{"compound": "F2HLa4N3", "space_group": "Pm", "method": "PBEsol", "average distance from F to its 4 nearest neighbors [Å]": 2.687, "average distance from H to its 4 nearest neighbors [Å]": 2.550}
{"compound": "As4BiGa4In4Sb3", "space_group": "R3m", "method": "PBEsol", "volume per atom [Å³/atom]": 28.8}
{"compound": "ordered InP0.5As0.25Sb0.25", "space_group": "P1", "system": "substitutional tin on the antimony site (SnSb), 1 out of 4", "method": "HSE06", "remark": "doubtful: the step to a band edge, which was taken from another method's bands, may not hold here", "calculated energy gap between occupied and unoccupied states [eV]": 0.000}
{"compound": "IrO4Rh", "space_group": "Cmmm", "system": "neutral iridium vacancy defect (VIr), pure-element reservoirs, 24-atom supercell", "method": "PBEsol", "formation energy E_f [eV]": 4.38}